Formula, Space group, Case, lab value, Method, E_vac − E_F [eV]
SmMn6Sn4Ge2, P6/mmm, (0001) surface, -, r2SCAN, 4.6
YSiH, Cmcm, (131) surface, -, r2SCAN, 3.3
Sn6S5, C2/m, (22-1) surface, -, r2SCAN+rVV10, 4.1
ScNi4In, F-43m, "(100) surface, no spin", -, r2SCAN, 3.6
cubic KB₆, Pm3̄m, (100) face, -, r2SCAN, 1.7
Th2SI2, R-3m, (0001) surface, -, r2SCAN+rVV10, 3.4
ε-InAu₃, -, (010) face, -, PBEsol, 4.7
orthorhombic Y₂SiP, Cmcm, (111) face, -, r2SCAN, 3.5
L21 GaNbNi₂, -, "(110) face, no spin", -, r2SCAN, 4.4
Nb4NiSi, P4/mcc, "(102) surface, no spin", -, r2SCAN, 3.8
hexagonal Hg₂Yb, P6/mmm, (101̄2) face, -, r2SCAN, 3.3
orthorhombic GaPt₂Mg₂, Immm, (001) face, -, r2SCAN, 3.2
Cu, Fm-3m, (100) surface, "work function 4.59 eV (fcc, single crystal, (100) face, photoemission)", r2SCAN, 4.6
K4ReO5, I4, (100) surface, -, r2SCAN, 2.0
Pd2Sb, Cmc21, (110) surface, -, r2SCAN, 4.5
CaAg3Ga2, P6/mmm, (20-21) surface, -, r2SCAN, 3.8